crystal	symmetry	case	theory	remark	result
MgCdZn2Te4	P3m1	1 + 1 superlattice	PET-OMAD-S (machine-learned potential)	-	shear modulus (Hill average) 16.42 GPa; Young's modulus (Hill average) 43.57 GPa; elastic constant C11 63.87 GPa; elastic constant C12 33.30 GPa; elastic constant C13 25.53 GPa; elastic constant C33 81.23 GPa
Bi2Te3	-	sheet, two layers, parallel, Te over a deeper Te	HSE06	-	electron affinity 4.32 eV
PtTe	-	two-dimensional crystal, 180°-twisted bilayer, Te-on-Pt stacking	r2SCAN	-	work function 4.78 eV
NbS$_2$	-	two-dimensional crystal, 2L, parallel, top-layer S over bottom-layer Nb	PBE+D3(BJ)	-	work function 6.09 eV
tetragonal CoNiCu$_2$Al$_4$	P4/mmm	(2,2) superlattice	PBE	doubtful	net magnetic moment 0.06 μB/atom
WMoS4	P-6m2	-	SevenNet-0+D3(BJ) (machine-learned potential)	-	volume 17.2 Å³/atom
rhombohedral ZnHgHf$_2$O$_6$	R32	(1,1) superlattice	PBE	-	volume 12.5 Å³/atom
MnCoPtNi	P4/mmm	-	PBE	-	formation energy -0.11 eV/atom
tetragonal NiAgCu$_2$Al$_2$	P4mm	(1,1) superlattice	LDA	doubtful: it includes the strain energy of another functional's geometry	formation energy -0.23 eV/atom
monoclinic Cd$_3$ZnS$_2$TeSe	Pm	(1,1) superlattice	PET-MAD-S 1.6 (machine-learned potential)	-	volume 26.9 Å³/atom
orthorhombic AuAgInSn	Pmm2	(1,1) superlattice	PBEsol	-	density 10.13 g/cm³; mean distance to the nearest neighbour 2.810 Å; lattice constant a 4.215 Å; lattice constant b 5.594 Å; lattice constant c 7.483 Å; mean distance from Sn to its 6 nearest neighbours 2.835 Å
trigonal EuCd$_2$As$_2$	P$\bar{3}$m1	-	MACE-MPA-0 (machine-learned potential)	-	volume 25.5 Å³/atom